Simulation summary

a single Pd adatom at an A step (with a square microfacet) of Ag(111) was studied in r²SCAN+rVV10, where its first-neighbour Ag distance at the step foot equals 2.66 Å, its Bader charge at the foot of the step equals -0.21 e and its magnitude of the Hirshfeld spin moment at the step's foot equals 0.00 μB.